Simulation summary

Task: estimate the r²SCAN+rVV10 result for a film of rhombohedral Bi<sub>4</sub>Se<sub>3</sub>(0001) on monoclinic HfZrO<sub>4</sub>(001) [ferroelectric hafnia (100)].
Answer: shortest distance across 3.08 Å and interface dipole -0.347 eV

Task: estimate the r²SCAN+rVV10 result for a film of cubic LiCl(100) on CsCl-type TlCl(100).
Answer: work of separation 0.145 J/m², shortest distance across 3.39 Å and interface dipole 0.137 eV